Computed values

With DFT-PBE, we obtain for Ba₂LaTaO₆ (space group R-3, rhombohedral) (pressurized to 8 GPa) a volume of 15.6 Å³/atom.
Calculations on Ba₂TaRuO₆ (space group P4/mmm, tetragonal) with DFT (LDA) yield a magnetic moment of 0.06 μB/atom.
Calculations on Pb₃Ge₂Te₅ (space group R-3m, rhombohedral) (+1% biaxial strain parallel to (10-10)) with DFT-PBEsol yield a volume of 30.5 Å³/atom.
With DFT-PBEsol, we obtain for BaSr₂Ti₃O₉ (space group P-3m1, trigonal) (-0.5% biaxial strain parallel to (0001)) an electron effective mass of 0.55 m_e.
With MACE-MPA-0 (machine-learned potential), we obtain for LaYTa2O8 (space group P2) a bulk modulus of 128 GPa.
With WC, we obtain for SnAl2GeO6 (space group R3) (+2.4% biaxial strain in the (0001) plane, other dimensions held) (remark: doubtful: it includes the strain energy of another functional's geometry) an energy relative to the unstrained cell of 13.24 meV/atom.
With DFT-PBE, we obtain for PbCd₂F₆ (space group I4/mmm, tetragonal) (+3% biaxial strain parallel to (001)) a calculated smallest direct gap of 3.054 eV.
With MACE-MPA-0 (machine-learned potential), we obtain for TiMoRu₂ (space group P4/mmm, tetragonal) a bulk modulus of 261 GPa.
With GFN1-xTB (tight binding), we obtain for ordered Ga₀.₇₅Al₀.₂₅N (space group Pm, monoclinic) (uniaxially strained by +1.2% along [010]) an energy relative to the unstrained cell of 0.825 meV/atom and a uniaxial stress, positive in tension of 1.727 GPa.
Calculations on TiW (space group Cmmm, orthorhombic) (uniaxially strained by -3% along [010]) with DFT-PBEsol yield a longest distance from Ti to its first shell of neighbours of 2.743 Å and a mean transverse strain of 1.109 %.
Calculations on LiCr₂F₇ (space group C2/c, monoclinic) with PBE+U yield a lattice constant a of 17.52 Å, a lattice constant b of 4.881 Å, a lattice constant c of 5.476 Å and a β of the conventional cell of 91.20 °.
Calculations on In₂Sc₄GaN₇ (space group Imm2, orthorhombic) with SCAN yield a calculated smallest direct gap of 1.550 eV.
With GW (G0W0@PBE), we obtain for BaPbZr₂O₆ (space group Pmm2, orthorhombic) (uniaxially strained by -3.6% along [100]) a calculated band gap of 4.62 eV.
With vdW-DF, we obtain for CuAu-type LiBi a volume of 25.7 Å³/atom.
With rev-vdW-DF2, we obtain for ordered Sn₀.₅Ge₀.₅O (space group P4/nmm, tetragonal) an electron effective mass of 0.29 m_e.
Calculations on BiVS₂Se₂ (space group P3m1, trigonal) with DFT-HSE06 yield a calculated band gap of 0.00 eV.